Simulation summary

We ran r2SCAN+rVV10 on the P21/c monoclinic phase of ZrO2 with Lu dopants at 6.25% of cation sites and charge-neutralizing O vacancies at 1.56% of sites (coherent with the (001) plane of the polar phase at +2% biaxial strain, in its own most stable orientation, one SQS supercell (Zr30Lu2O63)) and found that its average Born effective charge of Lu is 3.82 e, its average Born effective charge of Zr is 5.27 e and its average Born effective charge of O is -2.63 e.

When polar orthorhombic (Pca21) ZrO2 with Lu on 6.25% of the cation sites and compensating vacancies on 1.56% of the O sites (stress-free, one quasi-random Zr30Lu2O63 cell) is calculated with r2SCAN+rVV10, the average Born effective charge of Lu is 3.87 e, the average Born effective charge of Zr is 5.34 e and the average Born effective charge of O is -2.67 e.

When lutetium-doped Hf0.5Zr0.5O2 in the polar Pca2_1 phase, Lu on 6.25% of cation sites with compensating V_O on 1.56% of O sites ((001) film, εxx = εyy = 0%, single SQS cell (Hf15Zr15Lu2O63)) is calculated with r2SCAN+rVV10, the average Born effective charge of Lu is 3.86 e, the average Born effective charge of Hf is 5.21 e, the average Born effective charge of Zr is 5.30 e and the average Born effective charge of O is -2.62 e.

We ran r2SCAN+rVV10 on Lu/Nb co-doped tetragonal ZrO2 (P42/nmc) with 12.5% Lu and 12.5% Nb on the cation sites (no applied stress, one SQS realization with cell contents Zr24Lu4Nb4O64) and found that its average Born effective charge of Lu is 4.02 e, its average Born effective charge of Zr is 5.47 e, its average Born effective charge of Nb is 5.98 e and its average Born effective charge of O is -2.68 e.

We ran r2SCAN+rVV10 on tetragonal (P42/nmc) ZrO2 with Lu on 3.12% of the cation sites and Nb on 3.12% of the cation sites (stress-free, one quasi-random Zr30LuNbO64 cell) and found that its average Born effective charge of Lu is 3.98 e, its average Born effective charge of Zr is 5.46 e, its average Born effective charge of Nb is 6.09 e and its average Born effective charge of O is -2.72 e.

We ran r2SCAN+rVV10 on the P21/c monoclinic phase of ZrO2 with Lu dopants at 18.8% of cation sites and charge-neutralizing O vacancies at 4.69% of sites (no applied stress, one SQS realization with cell contents Zr26Lu6O61) (remark: the monoclinic phase is strongly distorted) and found that its average Born effective charge of Lu is 3.82 e, its average Born effective charge of Zr is 5.20 e and its average Born effective charge of O is -2.59 e.

We ran r2SCAN+rVV10 on the P21/c monoclinic phase of HfO2 with Lu dopants on 3.12% of cation sites and Ta co-dopants on 3.12% (no applied stress, one SQS realization with cell contents Hf30LuTaO64) and found that its average Born effective charge of Lu is 3.85 e, its average Born effective charge of Hf is 5.15 e, its average Born effective charge of Ta is 6.16 e and its average Born effective charge of O is -2.57 e.